Calculated properties

gaseous chd (name: 1,3-cyclohexadiene) was studied in G0W0@ωB97X-D3(BJ)//ωB97X-D3(BJ), where its binding energy of occupied level 1 (counted from the highest, with levels of like energy grouped) equals 8.4 eV, its binding energy of occupied level 2 (counted from the highest, with levels of like energy grouped) equals 11.1 eV, its binding energy of occupied level 3 (counted from the highest, with levels of like energy grouped) equals 11.5 eV, its binding energy of occupied level 4 (counted from the highest, with levels of like energy grouped) equals 12.0 eV, its binding energy of occupied level 5 (counted from the highest, with levels of like energy grouped) equals 13.1 eV and its binding energy of occupied level 6 (counted from the highest, with levels of like energy grouped) equals 13.7 eV. gaseous CuH2 (name: copper dihydride) was studied in G0W0@ωB97X-D3(BJ)//ωB97X-D3(BJ) (remark: not checked against measurements), where its binding energy of occupied level 1 (counted from the highest, with levels of like energy grouped) equals 9.8 eV, its binding energy of occupied level 2 (counted from the highest, with levels of like energy grouped) equals 10.5 eV, its binding energy of occupied level 3 (counted from the highest, with levels of like energy grouped) equals 11.2 eV, its binding energy of occupied level 4 (counted from the highest, with levels of like energy grouped) equals 11.6 eV, its binding energy of occupied level 5 (counted from the highest, with levels of like energy grouped) equals 11.9 eV and its binding energy of occupied level 6 (counted from the highest, with levels of like energy grouped) equals 12.3 eV.